Calculated properties

TiSi$_2$(111) surface reaction TiCl$_4$* → TiCl$_3$* + Cl* (C54 structure, Si-terminated slab, 17.6 at./nm² of preadsorbed H), slab area 1.36 × 10⁻¹⁴ cm² per cell
functional: harmonic transition-state theory on optB88-vdW//rev-vdW-DF2
remark: the same calculation in rev-vdW-DF2 missed its lab check on clean surfaces' barriers; the layer has a lower arrangement that the search missed; the barrier may be too high, as the path starts above the reactants' lowest state; the surface itself rearranges; the search may have missed a lower arrangement of the layer; may include a further rebuilding of the surface; may be too fast, as any rise to the separated fragments isn't counted
log₁₀ of the reaction probability per gas-surface collision at 300 °C, without blocking by the layer: -6.2

amorphous indium-gallium oxide (2:1 In:Ga), O atom (neighbours In at 2.09 Å (which has 5 O), In at 2.12 Å (5 O), Ga at 2.16 Å (5 O), In at 2.21 Å (5 O); 2.86 Å from the defect) at interstitial H (charge -1; as H on metal; nearest metals In at 2.0 Å, In at 2.0 Å, Ga at 3.0 Å, Ga at 3.2 Å and In at 3.5 Å)
functional: r2SCAN meta-GGA
remark: such values missed their lab check; a learned potential made the glass; usually not the lowest form at this charge; includes a lasting rearrangement of the glass
¹⁷O quadrupole coupling constant (C_Q): 1.99 MHz
η$_Q$: 0.20

reaction MoO2(acac)2* + O* → MoO2(acac)* + CH3C(O)2CHC(CH3)O* on Mo(321) precovered with 7.8 O per nm², 1.67 nm² cell, acac: acetylacetonate
functional: RPBE//rev-vdW-DF2
remark: the layer rearranges into a higher form than its reference, and a lower one may exist; only an estimate, as no saddle converged
ΔE‡ from the separately adsorbed reactants: 3.31 eV

4H-silicon carbide (No. 186), (P$_\text{Si}$–Mg$_\text{Si}$) defect complex, 4H polytype, charge 0, spin 1/2, on the quasi-cubic site of Si and the quasi-cubic site of Si, about C1 symmetry, nucleus: Si with 4 C at 1.85 to 1.89 Å, 1.85 Å from the atom with the most spin
functional: PBEsol on HSE06 geometries
remark: the isotropic part lacks core polarization
A$_{iso}$(²⁹Si): 16.7 MHz
anisotropic HF interaction constant b for ²⁹Si (defined by A∥ = a + 2b): -0.36 MHz

hydroxylated α-Al2O3(0001), with 5.1 terminal OH and 5.1 bridging OH per nm², Cl atom (in BCl2; bonded to B; one of 2 alike) of reacted BCl3 (split into BCl2 (on O) and Cl (on Al)), coverage 0.73 per nm²
functional: HSE06 ΔSCF on r2SCAN+rVV10 geometries
remark: not checked against measurements; other products may be lower
Cl 2p3/2 binding energy shift relative to Cl bonded to B in gas-phase BCl$_3$: -2.02 eV

In-Ga-Zn oxide (amorphous, 3:1:1 metal atomic ratio), O atom (bonded to 2 In and 1 Ga at 1.98 to 2.14 Å), sample 5, generated by quenching, no defect introduced
functional: r2SCAN meta-GGA
remark: such values missed their lab check; a learned potential made the glass
¹⁷O quadrupole coupling constant (C_Q): 5.55 MHz
η$_Q$: 0.57

α-cristobalite SiO$_2$(101) surface with 4.9 single silanols/nm², etch step (*O)3SiF + HCl(g) + NH3(g) → (*O)2SiClF + *OH + NH3(g) (HCl breaking the Si-O back bond, with NH3 as the proton's relay), simulation box with 1.63 nm² in-plane area
functional: rev-vdW-DF2//r2SCAN+rVV10
remark: r2SCAN+rVV10 missed its lab check on barriers; a better way to the gas may need less; a higher saddle may lie on the way; a proton is already shared or passed in the adsorbed state; the saddle covers only a later part of the step
max(E$_{later}$ − E$_{earlier}$) over all pairs of states on the reaction pathway, desorption included: 2.59 eV

hexagonal cadmium selenide (CdSe) (No. 186), wurtzite phase, under pure shear stress on the (10-10) plane in the [-12-10] direction
functional: r2SCAN meta-GGA
shortest Cd–Se bond length at peak stress among bonds present in the unstrained crystal: 2.64 angstrom
largest separation of initially neighbouring cadmium and selenium atoms at the highest stress reached: 2.72 angstrom